Calculated properties

When Sr4Sc4In3Ga (I4mm) (+2% uniaxial strain along [110], other dimensions held) is calculated with PET-OMat-S (machine-learned potential), the lowest zone-center optical phonon frequency (negative if imaginary) is 58.76 cm⁻¹.